{"compound": "NaAgCdGeSe4", "space_group": "I-4", "method": "rev-vdW-DF2", "remark": "doubtful: it includes the strain energy of another functional's geometry", "ΔHf [eV atom⁻¹]": -0.47}
{"compound": "PbGe4S2Se3", "space_group": "R3m", "method": "DFT-PBEsol", "ΔHf [eV atom⁻¹]": -0.30}
{"compound": "Ag1 Fe1 Ni2", "space_group": "R-3m, rhombohedral", "method": "r2SCAN-L", "remark": "doubtful: it includes the strain energy of another functional's geometry", "ΔHf [eV atom⁻¹]": 0.16}
{"compound": "YSc4InN6", "space_group": "Pmmm", "method": "DFT-HSE06", "ΔHf [eV atom⁻¹]": -1.61}
{"compound": "Hg1 Pb3 Se1 Te3", "space_group": "Amm2, orthorhombic", "method": "PET-OMAD-S (machine-learned potential)", "ΔHf [eV atom⁻¹]": -0.30}
{"compound": "HfWPt4", "space_group": "Pmmm", "method": "r2SCAN-L", "ΔHf [eV atom⁻¹]": -0.64}
{"compound": "Ga2 Mg2 Sr1 Zn2", "space_group": "R-3m, rhombohedral", "method": "r2SCAN+SOC", "remark": "doubtful: it includes the strain energy of another functional's geometry", "ΔHf [eV atom⁻¹]": -0.33}
{"compound": "As2 Cd1 P2 Sn1 Sr4", "space_group": "Pm, monoclinic", "method": "SCAN", "remark": "doubtful: it includes the strain energy of another functional's geometry", "ΔHf [eV atom⁻¹]": -0.96}
{"compound": "Mg1 Ti1 Zn1", "space_group": "P4/nmm, tetragonal", "method": "DFT (LDA)", "remark": "doubtful: it includes the strain energy of another functional's geometry", "ΔHf [eV atom⁻¹]": -0.09}
{"compound": "Cd1 Pb2 S1 Se1 Te1", "space_group": "Cm, monoclinic", "method": "MACE-MPA-0 (machine-learned potential)", "ΔHf [eV atom⁻¹]": -0.47}
{"compound": "C1 Li1 Sc1", "space_group": "F-43m, cubic", "method": "DFT-PBEsol", "ΔHf [eV atom⁻¹]": -0.28}
{"compound": "Al2 Be2 N1 P5 Si2", "space_group": "P1, triclinic", "method": "DFT-r2SCAN", "ΔHf [eV atom⁻¹]": -0.51}
{"compound": "In2Ga3P4As", "space_group": "R3m", "method": "DFT-r2SCAN", "ΔHf [eV atom⁻¹]": -0.41}
{"compound": "As1 Bi3 Sn2 Zn2", "space_group": "C2, monoclinic", "method": "r2SCAN+D3(BJ)+SOC", "ΔHf [eV atom⁻¹]": 0.02}
{"compound": "Al1 Ge1 S1", "space_group": "R-3m, rhombohedral", "method": "PET-OMat-S+D3(BJ) (machine-learned potential)", "ΔHf [eV atom⁻¹]": -0.60}
{"compound": "Ca1 Cu1 Ge2 Zn1", "space_group": "I-4m2, tetragonal", "method": "DFT (LDA)", "ΔHf [eV atom⁻¹]": -0.43}
{"compound": "Ba1 K1 O6 Ru2", "space_group": "Pmmm, orthorhombic", "method": "DFT-PBEsol", "ΔHf [eV atom⁻¹]": -1.56}
{"compound": "Ba2 La2 O2 S3", "space_group": "C2/m, monoclinic", "method": "DFT (LDA)", "ΔHf [eV atom⁻¹]": -2.76}
{"compound": "Al1 Ga2 Zr1", "space_group": "I-4m2, tetragonal", "method": "SevenNet-l3i5 (machine-learned potential)", "ΔHf [eV atom⁻¹]": -0.52}
{"compound": "Ag2 O2 Sr1", "space_group": "P-3m1, trigonal", "method": "DFT-r2SCAN", "remark": "doubtful", "ΔHf [eV atom⁻¹]": -1.17}
{"compound": "SrO", "space_group": "P63/mmc", "system": "started as wurtzite", "method": "TM", "ΔHf [eV atom⁻¹]": -2.72, "measured": "SrO (rock salt, Fm-3m): formation enthalpy -141 kcal/mol"}
{"compound": "NiInAs", "space_group": "P4/nmm", "method": "DFT-PBEsol", "ΔHf [eV atom⁻¹]": -0.13}
{"compound": "Al1 Au1 Ba2", "space_group": "P3m1, trigonal", "method": "DFT-PBEsol", "ΔHf [eV atom⁻¹]": -0.32}
{"compound": "As2 Co1 La1 Ni1", "space_group": "I-4m2, tetragonal", "method": "DFT-PBEsol", "ΔHf [eV atom⁻¹]": -0.81}
{"compound": "ScZrRuRh", "space_group": "P4mm", "method": "MACE-MPA-0 (machine-learned potential)", "ΔHf [eV atom⁻¹]": -0.81}
{"compound": "Ca1 Mg1 N4 Sr2 Zn2", "space_group": "Amm2, orthorhombic", "method": "DFT-r2SCAN", "ΔHf [eV atom⁻¹]": -0.60}
{"compound": "GaAl4N5", "space_group": "Immm", "method": "PET-OMat-S (machine-learned potential)", "ΔHf [eV atom⁻¹]": -1.02}
{"compound": "Sc1 Zn5", "space_group": "F-43m, cubic", "method": "WC", "remark": "doubtful: it includes the strain energy of another functional's geometry", "ΔHf [eV atom⁻¹]": -0.15}
{"compound": "Cu2 Si1 Ti1", "space_group": "F-43m, cubic", "method": "SevenNet-0 (machine-learned potential)", "ΔHf [eV atom⁻¹]": -0.21}
{"compound": "Br5 Fr4 I1 K2", "space_group": "Cm, monoclinic", "method": "DFT-PBEsol", "ΔHf [eV atom⁻¹]": -1.78}
{"compound": "Bi2 Cl1 H2 I3", "space_group": "P3m1, trigonal", "method": "SCAN", "remark": "doubtful: it includes the strain energy of another functional's geometry", "ΔHf [eV atom⁻¹]": -0.23}
{"compound": "Bi1 Sc1 Se3", "space_group": "P2_1/m, monoclinic", "method": "PET-OMAD-S+D3(BJ) (machine-learned potential)", "ΔHf [eV atom⁻¹]": -1.01}